Simulation summary

We ran HSE06 (partly with r²SCAN force constants) + T-matrix and Boltzmann transport on a Zn atom occupying a C lattice site (ZnC) in 4H-SiC in P6_3mc (4H structure, defect on C_h with net charge +1 and 3 unpaired electrons, carrier scattering not included, 1e20 defects per cm³) (remark: the same calculation in r2SCAN missed its lab check on dopants that give free carriers; leaves out scattering by the defect's spin or reorientation; from a small supercell, whose images affect the defect strongly) and found that its mean phonon-defect scattering rate τ⁻¹ at 2 THz from the mass perturbation VM alone is 0.29 ns⁻¹, its mean phonon-defect scattering rate τ⁻¹ at 3 THz from the mass perturbation VM alone is 1.8 ns⁻¹, its mean phonon-defect scattering rate τ⁻¹ at 4 THz from the mass perturbation VM alone is 7.8 ns⁻¹, its mean phonon-defect scattering rate τ⁻¹ at 6 THz from the mass perturbation VM alone is 120 ns⁻¹, its mean phonon-defect scattering rate τ⁻¹ at 8 THz from the mass perturbation VM alone is 120 ns⁻¹ and its mean phonon-defect scattering rate τ⁻¹ at 12 THz from the mass perturbation VM alone is 56 ns⁻¹.